DFT results

InGa₂N₃ [Cc] / r2SCAN shifted to the HSE06 gap / computed absorption threshold measured from the band-gap energy 0.03 eV / direct absorption edge (α = 10 μm⁻¹) 3.01 eV / absorption coefficient at 589 nm from direct transitions 3.9 per μm / ideal solar cell efficiency for a 0.5 μm thick absorber with direct absorption only 23.5 %
Sc₃Al₃C₂O₅ [P6₃/mmc] / r2SCAN shifted to the HSE06 gap / computed absorption threshold measured from the band-gap energy 1.64 eV / direct absorption edge (α = 10 μm⁻¹) 2.89 eV / absorption coefficient at 589 nm from direct transitions 0.00 per μm / ideal solar cell efficiency for a 0.5 μm thick absorber with direct absorption only 3.5 %